Computed values

compound, system, method, remark, new carbon–zinc bond length in the product [angstrom]
"fluorinated wurtzite ZnO(10-10), with 11.9 F per nm²", "ligand transfer F* + AlF(CH3)2 → CH3* + AlF2(CH3), which hands CH3 to a top Zn atom (originally bonded to 4 F and 1 O), 1.34 nm² cell", r²SCAN+rVV10, "the surface is metastable, as it has a lower form", 2.11